According to r2SCAN+rVV10 with HSE06 band edges, the F_Se defect in orthorhombic CdZnSe₂ (Pmn2₁, #31) (position 2a, x/a = 0, y/b = 0.1, z/c = 0.61) has a zero-phonon line for hole capture in charge state -1 of 1.23 eV, a d_FC (hole capture, initial charge state -1) of 0.57 eV, a mean phonon energy E_ph for capture of a hole by the -1 charge state of 19 meV, a Huang–Rhys factor S (lower bound, hole capture, q = -1) of 29.8, a classical hole capture barrier from the configuration coordinate diagram (initial charge -1) of 0.19 eV and an emission maximum assuming radiative hole capture by a center of charge -1 of 0.66 eV.
At the r2SCAN+rVV10 level, PbVO3Cl (Pnma) shows an energy per unit area required to peel a layer from the bulk of 38.6 meV/Å^2, a layer exfoliation energy (ΔE_exf) of 120 meV atom⁻¹ and an E_exf (unrelaxed layer) of 47.3 meV/Å^2.
At the r2SCAN+rVV10 level, the (010) surface of Tl3SbS4 (P-1) (ending in Tl over S) shows a change in distance of the outermost Tl atoms from the slab midplane on relaxation of -0.24 Å.
At the DD-RSH-CAM level, the Mn_Mg defect in rhombohedral Mg₃TeO₆ (R3̄, #148) shows a (2+/+) defect level above the top of the valence band of 1.18 eV, a (2+/+) defect level below the bottom of the conduction band of 6.05 eV, a (+/0) defect level above the top of the valence band of 2.91 eV, a (+/0) defect level below the bottom of the conduction band of 4.32 eV, a (0/2-) defect level above the top of the valence band of 6.87 eV and a (0/2-) defect level below the bottom of the conduction band of 0.36 eV.
At the hybrid DFT (HSE06) level, orthorhombic BaAl₄O₇(100) (Pmn2₁, #31) (terminated by Al over 2 O, from the bulk band edges) shows an electron affinity of 1.9 eV.
According to r2SCAN with HSE06 band edges, tetragonal ZnBeSi₂N₄ (I4̄, #82) has a p-type pinning level above the valence band edge of 2.02 eV and an n-type pinning energy below the conduction band minimum of 0.55 eV.
At the DFT (r2SCAN) level, cubic HoTl₃(110) (Pm3̄m, #221) (terminated by half a plane of Tl over HoTl) shows a surface energy of 0.7 J/m2.
According to DFT (r2SCAN), a substitutionally disordered alloy of Ni₂Hf₀.₅Ta₀.₅Al (Fm3̄m, #225) has an average Ni–Hf bond length of 2.64 Å and an average Ni–Ta bond length of 2.55 Å.